crystal  space group  case  method  remark  result
(112̄0) In₂PAs surface  P6̄m2, no. 187  3.9 Å film  PBEsol+D3(BJ)  -  calculated band gap Eg 0.00 eV
(010) double perovskite WNiCa₂O₆ surface  -  11.0 Å film  vdW-DF-cx  -  largest atomic spin magnetic moment 1.554 μ_B
(112̄0) LaCa₄Sr₂ surface  P3m1, no. 156  7.8 Å film  HSE06 hybrid DFT  doubtful: it includes the strain energy of another functional's geometry  specific surface energy 0.45 J/m^2
Sn₂GeSi₅  P3m1, no. 156  point defect Ga_Ge (site 2 of 2), 1 in 6  PET-OMat-S (machine-learned potential)  -  substitution energy 0.21 eV
(100) Hg₂CdTe₃ surface  I4̄m2, no. 119  9.2 Å film  r2SCAN meta-GGA  -  electron affinity χ 4.15 eV
(110) PtIrSc₂ surface  P4/mmm, no. 123  6.8 Å film  r2SCAN meta-GGA  -  work function φ 3.98 eV
HfGe₃Si₂N₈  C2/m, no. 12  -  DFT-LDA  -  calculated widest DOS gap near the Fermi level EF 0.969 eV; calculated HOMO-LUMO energy gap ΔEHL 0.969 eV
(311) L12 AgPt₃ surface  Pm3̄m, no. 221  3.6 Å film  r2SCAN+SOC  doubtful  DOS near EF (about ±0.2 eV) 1.055 states/eV per atom
TlSmS₂  R3̄m, no. 166  point defect La_Sm, 1 in 7  DFT (PBEsol)  -  substitution energy -0.63 eV
Sn₂Ag₆Sr  P4/mmm, no. 123  point defect Pd_Ag (14-fold site), 1 in 24  DFT (PBEsol)  -  substitution energy -0.36 eV
(112̄0) ZnCd₂S₂Te surface  P3m1, no. 156  10.4 Å film  HSE03+SOC  -  VBM depth below vacuum 5.47 eV
ScAlO3  -  (010) film, about 8 Å thick (on the ordered crystal's own axes), with Y for the outermost Sc  HSE06 hybrid DFT  -  calculated band gap Eg 4.47 eV